ScZr6N8 [Fm-3m] by r²SCAN → net spin moment 0.00 Bohr magnetons per atom
ordered Li4GeTe0.5Se3.5 [Pmn21] by r2SCAN+rVV10 → net spin moment 0.00 Bohr magnetons per atom
MgPt3 [Pm-3m] by r²SCAN → net spin moment 0.00 Bohr magnetons per atom
Sc15Mg6B18F2 [P31m] by r²SCAN (remark: the magnetic order is undecided) → net spin moment 0.06 Bohr magnetons per atom
Ac2FeGaO6 [C2/m] by HSE06 → net spin moment 0.00 Bohr magnetons per atom
RbGa3F8 [P4/nmm] by r2SCAN+rVV10 → net spin moment 0.00 Bohr magnetons per atom
Tb3NiAlO7 [P63] by r2SCAN+U (remark: 4f moments left out; the magnetic order is undecided) → net spin moment 0.17 Bohr magnetons per atom
SbTe2 [P63mc] by r2SCAN+D4 → net spin moment 0.00 Bohr magnetons per atom
TlBa4InTa2O12 [R-3] by r²SCAN → net spin moment 0.00 Bohr magnetons per atom
Ba4Ti2O7(O2) [Pmma] by r2SCAN+rVV10 → net spin moment 0.00 Bohr magnetons per atom
ordered Sc2In0.5Ga0.5 [P-6m2] by r²SCAN (remark: the magnetic order is undecided) → net spin moment 0.31 Bohr magnetons per atom
SmYGe2 [P21/m] by r²SCAN (remark: 4f moments left out) → net spin moment 0.00 Bohr magnetons per atom
Co3RuAl4 [R-3m] by r²SCAN → net spin moment 0.00 Bohr magnetons per atom
In2HfO5 [Cmcm] by r²SCAN → net spin moment 0.00 Bohr magnetons per atom
Mg2RhAgSb2 [I-42d] by r2SCAN+rVV10 → net spin moment 0.00 Bohr magnetons per atom
La10Al2N5 [P4/mmm] by PBEsol → net spin moment 0.00 Bohr magnetons per atom
Y4C4Te [P-1] by r2SCAN+rVV10 → net spin moment 0.00 Bohr magnetons per atom
Na4Mg2Sn6B9N9Se16 [P-6m2] by r2SCAN+rVV10 → net spin moment 0.00 Bohr magnetons per atom
AgHg2CdInTeS4 [C2221] by r2SCAN+rVV10 → net spin moment 0.00 Bohr magnetons per atom
LaPt2Ga4 [I4/mmm] by r2SCAN+rVV10 → net spin moment 0.00 Bohr magnetons per atom
Bi2O3(SeO4) [P21/c] by r2SCAN+rVV10 → net spin moment 0.00 Bohr magnetons per atom
Ta17Zn5 [P2/m] by PBEsol → net spin moment 0.00 Bohr magnetons per atom
CuCdGeO4 [Imma] by HSE06 (remark: the magnetic order is undecided) → net spin moment 0.14 Bohr magnetons per atom
Y7Cr8O24 [Cm] by r²SCAN (remark: the magnetic order is undecided) → net spin moment 0.23 Bohr magnetons per atom
Sr3Cu2Mo4O16 [P-4] by r2SCAN+U → net spin moment 0.00 Bohr magnetons per atom
Mg9V2O12 [C2/m] by r2SCAN+U (remark: the magnetic order is undecided) → net spin moment 0.17 Bohr magnetons per atom
Y5Ge3C [P63/mcm] by PBEsol → net spin moment 0.00 Bohr magnetons per atom
MgAl2Te4 [P63mc] by rev-vdW-DF2 → net spin moment 0.00 Bohr magnetons per atom
NiPd [R-3m] by r²SCAN → net spin moment 0.56 Bohr magnetons per atom
CuMg4Zn4Be6AlTe16 [I-4] by r²SCAN → net spin moment 0.00 Bohr magnetons per atom
K2C2O4 [Pbam] by r2SCAN+rVV10 → net spin moment 0.00 Bohr magnetons per atom
Ba3BiO [Pm-3m] by r2SCAN+rVV10 → net spin moment 0.00 Bohr magnetons per atom